DFT results

Crystal, System, Theory, Remark, Result
elemental silicon, "Re_Si center, charge +1, spin 1, about Td symmetry, nucleus: Si with 4 Si at 2.35 to 2.36 Å, 4.54 Å from the atom with the most spin, mean of 12 alike", HSE06, a mean over unlike nuclei or directions, net spin on the atom (in its Voronoi cell) 0.001 electrons
4H-carborundum, "As_Si–N_C, 4H polytype, charge +1, spin 1/2, on the hexagonal site of C and the quasi-cubic site of Si, about Cs symmetry, nucleus: Si with 4 C at 1.88 Å, 3.03 Å from the atom with the most spin", HSE06, -, net spin on the atom (in its Voronoi cell) 0.021 electrons; net s spin on the atom (in its PAW sphere) 0.002 electrons; net p spin on the atom (in its PAW sphere) 0.003 electrons; net d spin on the atom (in its PAW sphere) 0.006 electrons